Computed values

compound	symmetry	case	functional	calculated band gap Eg [eV]	experimental value
monoclinic CuAgSiSSe₂	P2₁, #4	-	hybrid DFT (HSE06)	2.0	-
orthorhombic Ca₄TeSF₄	Cmmm, #65	under uniaxial strain of +2.4% in the [010] direction, other dimensions fixed	B3PW91	3.6	-
monoclinic C₁₄H₁₈Au₂Cl₄N₂	C2/m, #12	-	HSE06+D3	2.7	-
beta-cristobalite SiO2	I-42d	+2.4% biaxial strain in the (100) plane	GLLB-SC	10.1	unstrained SiO2 (amorphous): band gap = 8.9 eV (approximate)
monoclinic La₂Sc₄Sb₂S	Cm, #8	at the lattice parameters of La₂Sc₄As₂S	HSE12s	0.0	-
monoclinic C₁₀H₆B₂F₄N₄	C2/m, #12	under an applied pressure of 4 GPa	GW (G₀W₀@r2SCAN)	6.2	-
monoclinic C₁₀H₈N₂S₂	P2₁/c, #14	-	HSE06+D3(BJ)	3.5	-
Ba3NiO4	R-3c	+2% uniaxial strain along [0001]	SOGGA11-X	5.9	-
monoclinic Be₂F₃I	Cm, #8	-	DD-RSH-CAM	8.5	-
rhombohedral CoCu	R-3m, #166	under an applied pressure of 10 GPa	DFT (PBEsol)	0.0	-
monoclinic C₆N₆Se₃	P2₁, #4	under an applied pressure of 2 GPa	GLLB-SC	0.9	-
cubic KTaO₃	Pm-3m, #221	starting from the Pm-3m structure	WC	2.1	band gap = 3.4 eV